Simulation summary

InB$_3$N$_2$P$_2$ (space group No. 187) by r²SCAN+rVV10 (remark: doubtful: it includes the strain energy of another functional's geometry) -> formation energy 0.50 eV per atom